First-principles data

CsSrVF6 (Imma) by r²SCAN+U -> first-neighbor distance r(V–F) 1.91 Å, first-neighbor distance r(Sr–F) 2.35 Å, first-neighbor distance r(Cs–F) 2.94 Å
Sc4Pd5Zn (P4/mmm, tetragonal) by DFT (r2SCAN) -> 3d-projected electron count per Sc site in the occupied bands 1.7, occupied Sc 3d band center relative to the Fermi level -2.47 eV, 4d-projected electron count per Pd site in the occupied bands 9.3, occupied Pd 4d band center relative to the Fermi level -3.61 eV, 3d-projected electron count per Zn site in the occupied bands 10, occupied Zn 3d band center relative to the Fermi level -7.56 eV
CaWON2 (Pmc21) by hybrid DFT (HSE06) -> computed energy gap 2.44 eV
SrHAt (P4/nmm) by r²SCAN+rVV10 -> computed energy gap 3.24 eV